Simulation summary

According to r2SCAN-D4//ωB97X-D3(BJ), the gas-phase protolysis Ru(CH3)Cp(CO)2 + HCl → RuCpCl(CO)2 + CH4 (remark: the same calculation in ωB97M-V missed its lab check on transition metals' reaction enthalpies) has a Δ_rH(298 K) of -96.0 kJ mol⁻¹.

At the ωB97M-V//PBE0-D3(BJ) level, the gas-phase reaction Zr(NMe2)4 → ZrH(NMe2)3 + MeN=CH2 (remark: not checked against measurements) shows a ΔH_rxn at 298 K of 184.3 kJ mol⁻¹, a Gibbs free energy change of the reaction at 298 K and 1 bar of 136 kJ mol⁻¹, a Gibbs free energy change of the reaction at 500 K and 1 bar of 101 kJ mol⁻¹ and a Gibbs free energy change of the reaction at 700 K and 1 bar of 65 kJ mol⁻¹.

According to optB88-vdW//PBE0-D3(BJ), the gas-phase reaction Al(MeCp)(CH3)2 → Al(MeCp)(CH3) + CH3 (remark: not checked against measurements) has a Δ_rH(298 K) of 303.7 kJ mol⁻¹.

At the ωB97M-V//PBE0-D3(BJ) level, the gas-phase reaction Zr(MeCp)2Me(OMe) + H2O → Zr(MeCp)2Me(OH) + MeOH (remark: not checked against measurements) shows a ΔH_rxn at 298 K of 11.3 kJ mol⁻¹, a Gibbs free energy change of the reaction at 298 K and 1 bar of 7 kJ mol⁻¹, a Gibbs free energy change of the reaction at 500 K and 1 bar of 3 kJ mol⁻¹ and a Gibbs free energy change of the reaction at 700 K and 1 bar of -3 kJ mol⁻¹.

According to r2SCAN-D4//ωB97X-D3(BJ), the gas-phase formation of Ir(C₂H₅)(CO)₃ and Zn(C₂H₅)Cl from IrCl(CO)₃ and Zn(C₂H₅)₂ via ligand exchange (remark: not checked against measurements) has a Δ_rH(298 K) of -51.5 kJ mol⁻¹.

At the PBE0-D3(BJ)//ωB97X-D3(BJ) level, the gas-phase insertion SiH(N(CH3)2)3 + SiH2 → CH3N(CH3)Si(N(CH3)2)(SiH3)N(CH3)CH3 shows a Δ_rH(298 K) of -240.9 kJ mol⁻¹.

According to CCSD(T)//PBE0-D3(BJ), the gas-phase reaction InMe2(NEt2) → InMe2(NHEt) + C2H4 (remark: not checked against measurements) has a ΔH_rxn at 298 K of 72.2 kJ mol⁻¹.

At the PBE0-D3(BJ) level, the gas-phase reaction V(OEt)4 → V(OH)(OEt)3 + C2H4 (remark: not checked against measurements) shows a ΔH_rxn at 298 K of 79.2 kJ mol⁻¹ and a ΔrS(298 K, 1 bar) of 165 J/(mol K).